ThGe in P63/mmc, No. 194; r²SCAN; formation energy -0.6 eV/atom
KCaInI4 in Pnma, No. 62; r²SCAN; formation energy -1.4 eV/atom
W3C2O2 in R-3m, No. 166; r²SCAN; formation energy -1.0 eV/atom
Y20Hf9N32 in Cm; HSE06; formation energy -1.8 eV/atom